First-principles data

monoclinic ZrO2 (#14), complex formed by carbon substituting for oxygen and nitrogen substituting for oxygen, charge 0, spin 1/2, on the O site with 4 Zr at a mean 2.21 Å and the O site with 3 Zr at a mean 2.09 Å, about C1 symmetry, nucleus: Zr with 5 O at 2.03 to 2.46 Å, 1 C at 2.13 Å and 1 N at 2.15 Å, 2.15 Å from the atom with the most spin by hybrid DFT (HSE06) (remark: this charge is never the stable one; the isotropic part is numerically unsure by about 3 MHz; the isotropic part lacks core polarization) → isotropic ⁹¹Zr hyperfine coupling a 10.2 MHz
HfZrO4 (Pc), La on Zr's site next to W on Hf's site, polar orthorhombic phase, Hf and Zr in alternate (001) planes, charge 0, spin 1/2, about C1 symmetry, nucleus: Zr with 7 O at 2.03 to 2.26 Å, 3.48 Å from the atom with the most spin by DD-PBE0 on HSE06 geometries (remark: hardly checked against measurements for such a metal; the isotropic part is numerically unsure by about 3 MHz; the isotropic part lacks core polarization) → isotropic ⁹¹Zr hyperfine coupling a -9.31 MHz